* orthorhombic disilicon dinitride oxide (Cmc21), Al–Al defect pair (Al_{Si}–Al_{Si}), charge -1, spin 1/2, about C1 symmetry, nucleus: N with 2 Si at 1.68 to 1.70 Å and 1 Al at 1.82 Å, 2.85 Å from the atom with the most spin: r²SCAN on HSE06 geometries ¹⁴N nuclear quadrupole coupling constant -1.31 MHz, local spin population from Voronoi analysis 0.049 electrons
* germanium, substitutional Ta atom, at the measured lattice, charge -1, spin 1, about Td symmetry, nucleus: Ge with 4 Ge at 2.44 to 2.45 Å, 6.19 Å from the atom with the most spin, mean of 12 alike: r²SCAN on HSE06 geometries (remark: the isotropic part lacks core polarization) isotropic ⁷³Ge hyperfine constant -0.57 MHz, anisotropic ⁷³Ge hyperfine coupling constant b (A∥ = a + 2b) -0.09 MHz
* amorphous In-Zn oxide (In:Zn = 1:3), In atom (with a share of the trapped electrons; neighbours O at 2.03, 2.17 and 2.18 Å; nearest metal Zn at 2.51 Å; 3.35 Å from the defect) at interstitial H (charge -1; as a hydroxyl; nearest metals Zn at 2.5 Å, Zn at 2.6 Å, Zn at 2.7 Å, Zn at 2.7 Å and In at 2.9 Å): LAK on r²SCAN geometries (remark: such values missed their lab check, which had only other elements; a learned potential made the glass; it may ionize in a larger cell; metals trap two of the electrons, and in HSE06 such forms are almost never as stable as charge +1; includes a lasting rearrangement of the glass) indium-115 quadrupolar coupling C_Q -394 MHz, quadrupolar asymmetry 0.56
* B-niobium pentoxide, interstitial Ni atom: r²SCAN net atomic charge of Ni from Bader analysis, defect charge state +4 1.58 e, net atomic charge of Ni from Bader analysis, defect charge state +3 1.46 e, net atomic charge of Ni from Bader analysis, defect charge state +2 1.31 e, net atomic charge of Ni from Bader analysis, defect charge state +1 1.05 e, net atomic charge of Ni from Bader analysis, defect charge state 0 0.64 e